Calculated properties

## orthorhombic AlInN2(100) [wurtzite (11-20)]/β-PbF2(110) interface
r²SCAN+rVV10 results
work of separation: 1.65 J/m²
shortest distance across: 1.76 Å
interface dipole: 1.45 eV

## TiO2(110) [P4_2/mnm] with a tetragonal BPO4(100) overlayer
r²SCAN+rVV10 with HSE06 band edges results
valence offset (film less substrate): -1.16 eV
conduction offset (film less substrate): 5.11 eV

## GaSb/HgxMg1−xSe (x = 0.125) grown on GaSb(110)
HSE06 + spin-orbit coupling results
remark: this method failed a lab check: barrier for electrons
electron barrier from the first layer into the second: -0.217 eV

## PbZrxTi1−xO3 (x = 0.75)/BaZrO3 grown on BaZrO3(001)
a dielectric-dependent hybrid + spin-orbit coupling results
hole barrier from the first layer into the second: 0.900 eV
calculated first layer's gap: 3.18 eV
calculated second layer's gap: 5.16 eV